formula & symmetry & system & method & remark & average residual resistivity per at.% over crystal directions, dilute limit [μΩ cm per at.%] \\
\hline
Ta2Si & I4/mcm & off-center C on Ta's site & PBEsol + defect scattering theory & not checked against measurements; spin-orbit coupling would change it & 67.9 \\